r2SCAN+rVV10 with HSE06 band edges predicts that Se vacancy in BiSb3Se6 (space group P21/m) (site 2e at 0.59 0.25 0.91, in the growth that favours it most) (remark: further charges may be stable) has a formation energy (E_F = E_g/2) of 0.84 eV.
r2SCAN with HSE06 band edges gives a cadmium-on-mercury antisite in ordered Mg₀.₅Hg₀.₂₅Cd₀.₂₅S (space group I4̄2m) (in the growth limit that most favours this defect) a formation energy (E_F = E_g/2) of -0.08 eV.